Calculated properties

Crystal	Case	Method	Remark	Result
polar Pca2₁ ZrO₂ with cation-site Ta and anion-site N fractions of 12.5% and 6.25% respectively	σ = 0, single SQS configuration, Zr₂₈Ta₄O₆₀N₄	r²SCAN+rVV10	-	cell volume divided by the number of cation sites 33.58 Å^3; mean anion polar displacement (fluorite reference) 0.286 Å
Si(111) with one H bonded to every outermost Si atom	etch step (*Si)GeCl3 + H(g) → *Si• + GeHCl3(g) (H• breaking the last Ge-Si back bond, from the Ge side), 1.15 nm² surface cell	HSE06-D3(BJ)//r²SCAN+rVV10 with a ωB97M-V cluster correction	r2SCAN+rVV10 missed its lab check on barriers; its electronic state is in doubt; semilocal DFT tends to lower or remove radicals' barriers; the saddle covers only a later part of the step; the saddle covers only part of the step	transition-state energy relative to the adsorbed products 0.88 eV